Computed values

## ZrHfMg2N4 [P2/m]
DFT (r2SCAN) results
electron effective mass: 0.39 m_0

## MnAg2Sb2S6 [C2/m]
DFT (r2SCAN) results
magnetic moment per atom: 0.0 μ_B/atom

## RbCe(SO4)2·H2O [P21/c]
hybrid DFT (HSE06) results
maximum magnitude of the atomic-sphere moment μ(Ce): 0.95 μ_B

## Ni9ZrLa2 [R-3m]
DFT (r2SCAN) results
avg. Bader vol. (La): 19.1 Å³
avg. Bader vol. (Zr): 14.4 Å³
avg. Bader vol. (Ni): 13.3 Å³

## FeZnMg6O8 [P4/mmm]
r2SCAN+U results
hole effective mass in the ab plane: 23 m_0

## Ag2Rb2GeSe4 [Fddd]
r2SCAN+rVV10 results
minimum germanium–selenium bond distance d_min: 2.38 Å
minimum silver–selenium bond distance d_min: 2.49 Å
minimum rubidium–selenium bond distance d_min: 3.43 Å

## TiSc2Li3S6 [C2/m]
DFT (r2SCAN) results
max. atomic-sphere spin moment ms: 0.74 μ_B

## Cs2SiP2 [Ibam]
r2SCAN+rVV10 results
5p-projected electron count per Cs site in the occupied bands: 5.9
DOS-weighted average of E − E_VBM over occupied Cs 5p states: -9.60 eV
3p-projected electron count per Si site in the occupied bands: 2.5
3p-projected electron count per P site in the occupied bands: 4.2
DOS-weighted average of E − E_VBM over occupied P 3p states: -2.23 eV